B2 ScRu / PW91 / near-Fermi-level density of states (DOS, window half-width ≈ 0.2 eV) 0.949 states/eV per atom / Fermi velocity averaged over the Fermi surface 5.019 10⁵ m/s
B2 CoAl in Pm-3m, (110) surface, 6.0 Å film / r²SCAN / work function Φ 4.9 eV